First-principles data

transition-state theory on ωB97M-V//r2SCAN+rVV10 run on a-SiO2 with 4.1 F/nm², reaction HfCl4 → HfCl3* + Cl* (opening one of the surface's Si-O bonds), 1.45 nm² cell, gas at 10 Pa (remark: r2SCAN+rVV10 missed its lab check on sticking probabilities; one patch of a glass that a learned potential made; the slab has a lower form; with estimated vibrations) finished: log10 of the rate constant of the reaction from the adsorbed state in s⁻¹ (250 °C) = 0.8